First-principles data

SnCdS2 (P-6m2)
functional: DFT (LDA)
remark: doubtful: the gap is so narrow that the bands may be inverted
CBM effective mass: 0.19 m0

intermetallic Ag$_{2}$NiSn (Pm, no. 6), (001) biaxial strain, ε = +2.4%
functional: DFT (PBEsol)
electronic density of states near the Fermi level (within about 0.2 eV): 0.401 states/eV per atom
energy relative to the unstrained structure: 9.069 meV per atom
direction-averaged in-plane stress σ$_{ip}$ (positive for tension): 3.502 GPa

SnSi$_{3}$ (tin silicide) (Pmn2$_{1}$, no. 31)
functional: hybrid DFT (HSE06)
computed E$_{gap}$: 0.8 eV

GaBNAs (P3m1, no. 156), at a pressure of 0.5 GPa
functional: DFT (r2SCAN)
computed E$_{gap}$: 0.0 eV

Hf$_{3}$GeO$_{8}$ (P$\bar{4}$m2, no. 115), at a pressure of 12 GPa
functional: DFT (PBEsol)
CBM effective mass: 0.34 m0

yttrium chromite (Pnma, no. 62)
functional: DFT (r2SCAN)
net spin moment: 0.0 μ_B/atom

Ti$_{4}$Si$_{3}$Ge (Cmmm, no. 65)
functional: DFT (LDA)
electronic density of states near the Fermi level (within about 0.2 eV): 0.568 states/eV per atom

intermetallic Nb$_{3}$Ta$_{3}$PtAl (R3, no. 146), (0001) biaxial strain, ε = +1.5%
functional: DFT (PBEsol)
electronic density of states near the Fermi level (within about 0.2 eV): 1.325 states/eV per atom
energy relative to the unstrained structure: 6.471 meV per atom
direction-averaged in-plane stress σ$_{ip}$ (positive for tension): 4.232 GPa